Calculated properties

Ta4Mo3 (R3m); EAM (force field); mean atomic volume 17 Å^3/atom